Calculated properties

[r²SCAN] Hf3Rh5 (space group Pbam): θ_D from the mean sound velocity = 303.5 K
[GGA-PBEsol] tetragonal MgCu₂HfTe₄ (space group I-42m): θ_D from the mean sound velocity = 149.1 K
[GGA-PBEsol] tetragonal Ta₄Os₂NiPdSn₄ (space group I-4): θ_D from the mean sound velocity = 304.1 K
[GGA-PBEsol] monoclinic Nb₂PdS₄ (space group C2/m): θ_D from the mean sound velocity = 358.9 K